Q: What does optB86b-vdW give for Mg substituting for Ga (next to 3 As and 1 P) in Ga2AlPAs2 in C2 (1 in 12) (remark: doubtful: it includes the strain energy of another functional's geometry)?
A: The substitution energy is 0.48 eV.

Task: estimate the DFT (PBEsol) result for Se on the Te site (site 3 of 3) in MgZn2Te3 in Cc, #9 (1 in 18).
Answer: substitution energy -0.47 eV